baddeleyite (ZrO2), Tc_Zr, spin magnetic moments of 1 and 0 μB in charge states -4 and -5, respectively by DD-r²SCAN (remark: one charge is never the lowest (negative U); such values missed their lab check) → E_abs for electron photoemission to the conduction band from q = -5 (vertical) 1.54 eV